DFT results

Crystal  System  Method  Remark  Ir 4f7/2 binding energy (referenced to the Fermi level, calibrated to one measured line) [eV]  Ir 4f7/2 relative binding energy (substrate line set to zero) [eV]
Ir(111) surface with a 1/4 ML (2×2) oxygen overlayer in fcc hollow sites  surface Ir atom (bonded to 9 Ir, and to N of the adsorbate; 1.0 Å below the adsorbate-free surface's top heavy atom; one of 2 alike) beside intact adsorbed Ti(NMe2)4, θ = 0.98 nm⁻²  PBEsol ΔSCF on r²SCAN+rVV10 geometries  its lab check passed, but had no case like this; partly dissociated, with a bond stretched by over 18%  60.47  -0.34